Simulation summary

a mean-field microkinetic model on RPBE//rev-vdW-DF2 (worse than guessing on published processes) run on thermal ALD of Ir on Ir(111) from IrCl(CO)3, then NH3, then H2, doses: 10 Pa for 2 s then 100 Pa for 10 s then 100 Pa for 10 s, with 5 s purges (remark: this model missed its lab check; the model has no sink for the precursor's carbon, so any that stays limits growth; self-limited growth) finished: net growth per cycle (GPC) of Ir at 200 °C = 0.64 atoms/nm²